{"compound": "In₃GaSe₄", "space_group": "R3m", "method": "LDA", "remark": "doubtful: it includes the strain energy of another functional's geometry", "enthalpy of formation [eV per atom]": -0.49}
{"compound": "BaCu", "space_group": "P6₃/mmc", "method": "r²SCAN+SOC", "enthalpy of formation [eV per atom]": -0.04}
{"compound": "Fe₂SnPb", "space_group": "Imm2", "method": "BEEF-vdW", "enthalpy of formation [eV per atom]": 0.22}
{"compound": "Al₂SiS", "space_group": "I-42d", "method": "WC", "remark": "doubtful: it includes the strain energy of another functional's geometry", "enthalpy of formation [eV per atom]": -0.36}
{"compound": "CaLa₂AuAl₃Ge₂", "space_group": "Amm2", "method": "PET-OMat-S (machine-learned potential)", "enthalpy of formation [eV per atom]": -0.69}
{"compound": "TaNb₃As₄", "space_group": "C2", "method": "r2SCAN", "enthalpy of formation [eV per atom]": -0.76}
{"compound": "CuPdNi2Ge2", "space_group": "P4mm", "method": "LDA", "enthalpy of formation [eV per atom]": -0.29}
{"compound": "aluminium nitride", "space_group": "P4₂/mnm", "experimental value": "AlN (P63mc): formation enthalpy -76.1 kcal/mol (298 K, dissociation pressure)", "method": "SCAN+rVV10", "enthalpy of formation [eV per atom]": -1.71}
{"compound": "YGaBAs₃", "space_group": "C222₁", "method": "r2SCAN", "enthalpy of formation [eV per atom]": -0.22}
{"compound": "Li₃Lu₂ScPt₃Si₃", "space_group": "Imm2", "method": "PBEsol", "enthalpy of formation [eV per atom]": -0.90}
{"compound": "HfWTi2C4", "space_group": "Pmmm", "method": "r²SCAN+SOC", "enthalpy of formation [eV per atom]": -0.81}
{"compound": "niobium hemicarbide", "space_group": "P-3m1", "experimental value": "Nb2C (α, orthorhombic): formation enthalpy -191.5 kJ/mol", "method": "LDA", "remark": "doubtful: it includes the strain energy of another functional's geometry", "enthalpy of formation [eV per atom]": -0.52}
{"compound": "Rb₂TiCl₄Br₂", "space_group": "I4/mmm", "method": "LDA", "enthalpy of formation [eV per atom]": -1.96}
{"compound": "Mg₂Zn₂SSe₃", "space_group": "R3m", "method": "PBEsol", "enthalpy of formation [eV per atom]": -0.95}
{"compound": "NaAuC2", "space_group": "P4/mmm", "method": "LDA", "enthalpy of formation [eV per atom]": 0.45}
{"compound": "Ti₃CN₂", "space_group": "Cm", "method": "TPSS", "remark": "doubtful: it includes the strain energy of another functional's geometry", "enthalpy of formation [eV per atom]": -1.06}
{"compound": "B₄PAs₂Sb", "space_group": "R3m", "method": "MACE-MPA-0 (machine-learned potential)", "enthalpy of formation [eV per atom]": 0.07}
{"compound": "LaAuGa₃", "space_group": "I4mm", "method": "MACE-MPA-0 (machine-learned potential)", "enthalpy of formation [eV per atom]": -0.68}
{"compound": "HfSn₃SSe₇", "space_group": "P3m1", "method": "SCAN", "remark": "doubtful: it includes the strain energy of another functional's geometry", "enthalpy of formation [eV per atom]": -0.63}
{"compound": "ScNiAl₂", "space_group": "Cmcm", "method": "r2SCAN", "enthalpy of formation [eV per atom]": -0.70}
{"compound": "Rb₂AuI", "space_group": "R-3m", "method": "SevenNet-l3i5 (machine-learned potential)", "enthalpy of formation [eV per atom]": -0.93}
{"compound": "MgSc₂Ga", "space_group": "Fm-3m", "method": "SevenNet-l3i5 (machine-learned potential)", "enthalpy of formation [eV per atom]": -0.35}
{"compound": "NaPSe3", "space_group": "C2/m", "method": "r2SCAN", "enthalpy of formation [eV per atom]": -0.53}
{"compound": "W₂VMo", "space_group": "Fm-3m", "method": "HSE06", "enthalpy of formation [eV per atom]": -0.10}
{"compound": "NiAu₄Ag", "space_group": "P4/mmm", "method": "AM05", "remark": "doubtful: it includes the strain energy of another functional's geometry", "enthalpy of formation [eV per atom]": 0.01}
{"compound": "Ti₅W₄", "space_group": "P-3m1", "method": "PET-MAD-S 1.6 (machine-learned potential)", "enthalpy of formation [eV per atom]": 0.01}
{"compound": "Hf₂TiCN₂", "space_group": "I4/mmm", "method": "LDA", "remark": "doubtful: it includes the strain energy of another functional's geometry", "enthalpy of formation [eV per atom]": -1.80}
{"compound": "Heusler HfPd₂Sn", "method": "PET-OMat-S (machine-learned potential)", "enthalpy of formation [eV per atom]": -0.70}
{"compound": "Cs₂PtI₂Br₂", "space_group": "Pmm2", "method": "TM", "enthalpy of formation [eV per atom]": -1.22}
{"compound": "Pb₂SnI₆", "space_group": "C2/m", "method": "MS2", "remark": "doubtful: it includes the strain energy of another functional's geometry", "enthalpy of formation [eV per atom]": -0.68}
{"compound": "CuAuHgSiSe₄", "space_group": "I-4", "method": "BEEF-vdW", "enthalpy of formation [eV per atom]": -0.17}
{"compound": "Pt₄Al₃GaGe₄", "space_group": "P-43m", "method": "HSE06", "enthalpy of formation [eV per atom]": -0.71}